Calculated properties

[r²SCAN-D4//ωB97X-D3(BJ)] gaseous Ir(thd)(CO)2, name: dicarbonyl(2,2,6,6-tetramethyl-3,5-heptanedionato)iridium (remark: not checked against measurements): vertical IE = 7.98 eV, adiabatic ionization energy (AIE) = 7.99 eV, EA_v = 0.49 eV, adiabatic EA = 0.91 eV, anion VDE = 1.10 eV
[r²SCAN-D4//ωB97X-D3(BJ)] gaseous SbCl2I, name: dichloroiodoantimony (remark: not checked against measurements): vertical IE = 9.55 eV, adiabatic ionization energy (AIE) = 9.47 eV, adiabatic EA = 2.11 eV
[B2GP-PLYP-D3(BJ)//ωB97X-D3(BJ)] gaseous Pt(allyl)2, name: bis(allyl)platinum (remark: not checked against measurements): vertical IE = 7.89 eV, adiabatic ionization energy (AIE) = 7.47 eV
[PBE0-D3(BJ)//ωB97X-D3(BJ)] gaseous Ir(CO)(PMe3), name: carbonyl(trimethylphosphine)iridium (remark: not checked against measurements): vertical IE = 7.14 eV, anion VDE = 1.59 eV
[PBE0-D3(BJ)//ωB97X-D3(BJ)] gaseous NiH(dmap), name: (1-dimethylamino-2-propoxo)hydridonickel (remark: not checked against measurements): vertical IE = 8.26 eV, adiabatic ionization energy (AIE) = 7.85 eV, EA_v = 0.42 eV, adiabatic EA = 0.77 eV, anion VDE = 0.94 eV
[ωB97M-V//ωB97X-D3(BJ)] gaseous Sb(iPr)Cl2, name: dichloro(isopropyl)antimony (remark: not checked against measurements): vertical IE = 9.22 eV, adiabatic ionization energy (AIE) = 8.73 eV, adiabatic EA = 1.59 eV, anion VDE = 3.34 eV
[CCSD(T)//ωB97X-D3(BJ)] gaseous In(OH)3, name: trihydroxoindium (remark: not checked against measurements): vertical IE = 11.46 eV, adiabatic ionization energy (AIE) = 10.33 eV, EA_v = 0.48 eV, adiabatic EA = 1.29 eV, anion VDE = 2.49 eV
[PBE0-D3(BJ)//ωB97X-D3(BJ)] gaseous CoF(CO)2, name: dicarbonylfluorocobalt (remark: not checked against measurements): vertical IE = 9.16 eV, adiabatic ionization energy (AIE) = 8.52 eV, adiabatic EA = 1.63 eV, anion VDE = 1.89 eV
[r²SCAN-D4//ωB97X-D3(BJ)] gaseous Hf(OMe)4(OH2), name: aquatetramethoxohafnium (remark: not checked against measurements): vertical IE = 8.46 eV, adiabatic ionization energy (AIE) = 8.13 eV
[B2GP-PLYP-D3(BJ)//ωB97X-D3(BJ)] gaseous AsS, name: arsenic monosulfide (remark: not checked against measurements): vertical IE = 7.79 eV, adiabatic ionization energy (AIE) = 7.80 eV, EA_v = 1.38 eV, adiabatic EA = 1.58 eV
[r²SCAN-D4//ωB97X-D3(BJ)] gaseous PH2(NHtBu), name: (tert-butylamino)phosphine (remark: not checked against measurements): vertical IE = 8.68 eV, adiabatic ionization energy (AIE) = 7.63 eV
[PBE0-D3(BJ)//ωB97X-D3(BJ)] gaseous Si(CF3)Cl2, name: dichloro(trifluoromethyl)silicon (remark: not checked against measurements): vertical IE = 9.42 eV, adiabatic ionization energy (AIE) = 8.28 eV, EA_v = 1.99 eV, anion VDE = 3.66 eV
[B2GP-PLYP-D3(BJ)//ωB97X-D3(BJ)] gaseous HfCl2I, name: dichloroiodohafnium (remark: not checked against measurements): vertical IE = 7.73 eV, adiabatic ionization energy (AIE) = 7.54 eV, adiabatic EA = 1.35 eV
[B2GP-PLYP-D3(BJ)//ωB97X-D3(BJ)] gaseous SiEtCl, name: chloro(ethyl)silicon (remark: not checked against measurements): vertical IE = 8.69 eV, adiabatic ionization energy (AIE) = 8.27 eV, EA_v = 0.65 eV, anion VDE = 1.04 eV
[r²SCAN-D4//ωB97X-D3(BJ)] gaseous MoCp2(OMe)2, name: bis(cyclopentadienyl)dimethoxomolybdenum (remark: not checked against measurements): vertical IE = 6.09 eV, adiabatic ionization energy (AIE) = 5.73 eV
[r²SCAN-D4//ωB97X-D3(BJ)] gaseous Al(SiH3)3, name: tris(silyl)aluminium (remark: not checked against measurements): vertical IE = 8.86 eV, adiabatic ionization energy (AIE) = 8.14 eV, EA_v = 1.39 eV, adiabatic EA = 1.70 eV, anion VDE = 2.25 eV
[B2GP-PLYP-D3(BJ)//ωB97X-D3(BJ)] gaseous Rh(EtCp)(cod), name: (1,5-cyclooctadiene)(ethylcyclopentadienyl)rhodium (remark: not checked against measurements): vertical IE = 6.87 eV, adiabatic ionization energy (AIE) = 6.59 eV
[ωB97M-V//ωB97X-D3(BJ)] gaseous PHF, name: fluorohydridophosphorus (remark: not checked against measurements): vertical IE = 9.35 eV, adiabatic ionization energy (AIE) = 9.23 eV, EA_v = 0.91 eV, adiabatic EA = 1.04 eV, anion VDE = 1.15 eV
[ωB97M-V//ωB97X-D3(BJ)] gaseous MnCl, name: manganese monochloride (remark: not checked against measurements): vertical IE = 7.90 eV, adiabatic ionization energy (AIE) = 7.76 eV, EA_v = 1.47 eV, adiabatic EA = 1.54 eV, anion VDE = 1.63 eV
[ωB97M-V//ωB97X-D3(BJ)] gaseous C3F3, name: trifluoropropargyl radical (remark: not checked against measurements): vertical IE = 9.15 eV, EA_v = 1.12 eV, anion VDE = 3.05 eV
[r²SCAN-D4//ωB97X-D3(BJ)] gaseous Al(OMe)2, name: dimethoxoaluminium (remark: not checked against measurements): vertical IE = 8.15 eV, adiabatic ionization energy (AIE) = 6.98 eV, EA_v = 0.93 eV, adiabatic EA = 1.33 eV, anion VDE = 1.68 eV
[r²SCAN-D4//ωB97X-D3(BJ)] gaseous ZnH(vinyl), name: hydrido(vinyl)zinc (remark: not checked against measurements): vertical IE = 9.69 eV, adiabatic ionization energy (AIE) = 9.01 eV
[ωB97M-V//ωB97X-D3(BJ)] gaseous MoCp2(NH2), name: amidobis(cyclopentadienyl)molybdenum (remark: not checked against measurements): vertical IE = 5.27 eV, adiabatic ionization energy (AIE) = 5.18 eV, adiabatic EA = 0.54 eV, anion VDE = 0.90 eV
[CCSD(T)//ωB97X-D3(BJ)] gaseous CFClI2, name: chlorofluorodiiodomethane: vertical IE = 9.52 eV
[PBE0-D3(BJ)//ωB97X-D3(BJ)] gaseous Si(OtBu)2, name: bis(tert-butoxo)silicon (remark: not checked against measurements): vertical IE = 8.28 eV, adiabatic ionization energy (AIE) = 7.71 eV
[r²SCAN-D4//ωB97X-D3(BJ)] gaseous MgH(NEtMe), name: (ethylmethylamido)hydridomagnesium (remark: not checked against measurements): vertical IE = 7.26 eV, adiabatic ionization energy (AIE) = 7.00 eV, adiabatic EA = 0.35 eV, anion VDE = 1.00 eV
[ωB97M-V//ωB97X-D3(BJ)] gaseous AlCpH, name: (cyclopentadienyl)hydridoaluminium (remark: not checked against measurements): vertical IE = 6.37 eV, adiabatic ionization energy (AIE) = 5.24 eV, EA_v = 0.29 eV, adiabatic EA with rearrangement of the anion = 1.20 eV, vertical detachment energy of the rearranged anion = 2.11 eV
[B2GP-PLYP-D3(BJ)//ωB97X-D3(BJ)] gaseous IrI, name: iridium monoiodide (remark: not checked against measurements): vertical IE = 8.46 eV
[PBE0-D3(BJ)//ωB97X-D3(BJ)] gaseous GaMe2(nBu), name: butyldimethylgallium: vertical IE = 8.69 eV
[CCSD(T)//ωB97X-D3(BJ)] gaseous GeBr2, name: dibromogermylene: vertical IE = 9.93 eV
[ωB97M-V//ωB97X-D3(BJ)] gaseous SnCl2(CO), name: carbonyldichlorotin (remark: not checked against measurements): vertical IE = 9.87 eV, adiabatic ionization energy (AIE) = 9.45 eV, EA_v = 0.76 eV, AEA (anion consists of loosely bound fragments) = 1.53 eV, vertical detachment energy of the anion (weakly bound fragments) = 1.81 eV
[ωB97M-V//ωB97X-D3(BJ)] gaseous AsH(NH2), name: amidohydridoarsenic (remark: not checked against measurements): vertical IE = 7.59 eV, adiabatic ionization energy (AIE) = 7.36 eV, EA_v = 0.25 eV, adiabatic EA = 0.77 eV, anion VDE = 1.06 eV